DFT results

When pyrrole adsorbed on amorphous Si₃N₄ film surface with NH₂ and NH site densities of 4.3 and 4.3 nm⁻², respectively (1.16 nm² surface unit cell) is calculated with r²SCAN+rVV10 (remark: not checked against measurements; one patch of a glass that a learned potential made; the slab has a lower form), the molecular ΔE_ads (negative for binding) is -0.79 eV.

When Si2Cl6 adsorbed on a-SiO₂ (4.1 OH/nm²) (1.45 nm² surface unit cell) is calculated with optB88-vdW//r²SCAN+rVV10 (remark: not checked against measurements; one patch of a glass that a learned potential made; the slab has a lower form), the molecular ΔE_ads (negative for binding) is -1.03 eV.

When TaCl5 adsorbed on a full inhibitor layer of (dimethylamino)trimethylsilane (bound by SiMe3(NMe2) → SiC5H14N* + ½ H2; 2.0 per nm²) on clean W(110) (1.48 nm² surface unit cell) is calculated with rev-vdW-DF2//r²SCAN+rVV10 (remark: not checked against measurements; it binds more strongly between the inhibitors), the molecular ΔE_ads (negative for binding) is -0.59 eV.

When dicarbonyl(cyclopentadienyl)cobalt adsorbed on a full inhibitor layer of bis(dimethylamino)dimethylsilane (bound by SiMe2(NMe2)2 → SiC6H17N2* + ½ H2; 1.9 per nm²) on clean Ru(0001) (1.57 nm² surface unit cell) is calculated with r²SCAN+rVV10 (remark: not checked against measurements; it binds more strongly between the inhibitors), the molecular ΔE_ads (negative for binding) is -0.53 eV.